Simulation summary

Task: estimate the HSE06 result for SrSbO2Cl(100) (Cmcm, no. 63) (8.5 Å film).
Answer: surface energy 0.75 J/m²

Task: estimate the r2SCAN result for TiAu2Zn2(001) (Cmcm, no. 63) (4.3 Å film).
Answer: surface energy 1.08 J/m²